Computed values

crystal & symmetry & theory & result & experiment \\
\hline
Mn2Fe & Cmcm & r2SCAN+SOC & MAE per unit volume 1.06 MJ/m³; magnetic anisotropy ΔE 0.089 meV per magnetic atom; μ₀H_K 3.8 T; κ (magnetic hardness) 1.64; theoretical (BH)_max 99 kJ/m³ & - \\
FeCo14Zn & Amm2 & r2SCAN+SOC & MAE per unit volume 0.13 MJ/m³; magnetic anisotropy ΔE 0.0092 meV per magnetic atom; μ₀H_K 0.17 T; κ (magnetic hardness) 0.22; theoretical (BH)_max 229 kJ/m³ & - \\
tetragonal TaFe2Pt9 & P4/mmm & r2SCAN+SOC & MAE per unit volume 0.71 MJ/m³; magnetic anisotropy ΔE 0.40 meV per magnetic atom & - \\
orthorhombic EuMgF4 & Cmcm & r2SCAN+SOC & MAE per unit volume 0.14 MJ/m³; magnetic anisotropy ΔE 0.071 meV per magnetic atom & - \\
orthorhombic CrMnCoGa & Imm2 & r2SCAN+SOC & MAE per unit volume 0.15 MJ/m³; magnetic anisotropy ΔE 0.016 meV per magnetic atom & - \\
tetragonal Zr2FeH5 & P4/ncc & r2SCAN+SOC & MAE per unit volume -0.26 MJ/m³; magnetic anisotropy ΔE -0.11 meV per magnetic atom & - \\
Fe2Ni8As & C2/m & r2SCAN+SOC & MAE per unit volume 0.13 MJ/m³; magnetic anisotropy ΔE 0.0096 meV per magnetic atom; μ₀H_K 0.31 T; κ (magnetic hardness) 0.39; theoretical (BH)_max 177 kJ/m³ & - \\
trigonal Mn5Se8 & P-3m1 & r2SCAN+SOC & MAE per unit volume 0.083 MJ/m³; magnetic anisotropy ΔE 0.029 meV per magnetic atom; μ₀H_K 0.26 T; κ (magnetic hardness) 0.41; theoretical (BH)_max 110 kJ/m³ & - \\
monoclinic Fe3Ni7 & C2/m & r2SCAN+SOC & MAE per unit volume 0.20 MJ/m³; magnetic anisotropy ΔE 0.014 meV per magnetic atom; μ₀H_K 0.33 T; κ (magnetic hardness) 0.33; theoretical (BH)_max 314 kJ/m³ & Fe0.3Ni0.7 (alloy, Fm-3m): magnetic anisotropy constant 0.0007 MJ/m³ (293 K, K1; composition in %) \\
orthorhombic Mn3Al & Pmmm & r2SCAN+SOC & MAE per unit volume 0.044 MJ/m³; magnetic anisotropy ΔE 0.0051 meV per magnetic atom & - \\
tetragonal NiRuRh6 & P4/mmm & r2SCAN+SOC & MAE per unit volume 0.27 MJ/m³; magnetic anisotropy ΔE 0.18 meV per magnetic atom & - \\
orthorhombic ZrTiCo11 & Imm2 & r2SCAN+SOC & MAE per unit volume 0.60 MJ/m³; magnetic anisotropy ΔE 0.053 meV per magnetic atom; μ₀H_K 1.1 T; κ (magnetic hardness) 0.66; theoretical (BH)_max 342 kJ/m³ & - \\
tetragonal ThCo2As2 & P4/nmm & r2SCAN+SOC & MAE per unit volume -0.31 MJ/m³; magnetic anisotropy ΔE -0.16 meV per magnetic atom & - \\
elpasolite-type (NH4)2NaFeF6 & - & r2SCAN+SOC & MAE per unit volume -0.030 MJ/m³; magnetic anisotropy ΔE -0.029 meV per magnetic atom & - \\
tetragonal Co2RuGaC & P4/mmm & r2SCAN+SOC & MAE per unit volume -1.52 MJ/m³; magnetic anisotropy ΔE -0.27 meV per magnetic atom & - \\
MnAgZn3 & Cmcm & r2SCAN+SOC & MAE per unit volume 0.15 MJ/m³; magnetic anisotropy ΔE 0.068 meV per magnetic atom & - \\